rev-vdW-DF2 predicts that *MoO(NH₃)(OH) → *MoO(NH₃) + *OH on β-Mo₂N(001) (Mo/N-terminated) (remark: this method puts whole depositions too far uphill) has an energy change of the surface reaction, each species adsorbed on its own of 0.95 eV.
HSE06-D3(BJ)//r²SCAN+rVV10 predicts that the reaction Mo(CO)6 → Mo(CO)5* + CO at a full inhibitor layer of butanoic acid (bound by nPrCOOH + OH* → C4H7O2* + H2O; 4.5 per nm²), less one molecule per cell, on amorphous Al₂O₃ surface with an OH density of 7.2 nm⁻² (1.11 nm² cell) (remark: not checked against measurements; one patch of a glass that a learned potential made; the reference layer relaxed to a lower form; the slab has a lower form) has a final-state energy with products adsorbed, relative to reactants at infinite separation of 0.98 eV and a reaction energy including product desorption, relative to the separated reactants of 0.95 eV.
r²SCAN+rVV10//rev-vdW-DF2 gives CCHCHCCCO(ads) → CCHCHCC(ads) + CO(ads) on Mo(111) (remark: not checked against measurements) an energy change of the surface reaction, each species adsorbed on its own of -0.17 eV.
optB88-vdW//r²SCAN+rVV10 predicts that the reaction Ru(tmm)(CO)3 → Ru(tmm)(CO)2* + CO* (Ru(tmm)(CO)3 = tricarbonyl(trimethylenemethane)ruthenium) at a full inhibitor layer of ethanethiol (bound by EtSH → C2H5S* + ½ H2; 6.3 per nm²), less one molecule per cell, on pristine Ru(0001) (1.57 nm² cell) (remark: not checked against measurements; a spectator ligand has slipped on or left its metal; the inhibitors move aside, over an unknown barrier) has a final-state energy with products adsorbed, relative to reactants at infinite separation of 0.37 eV.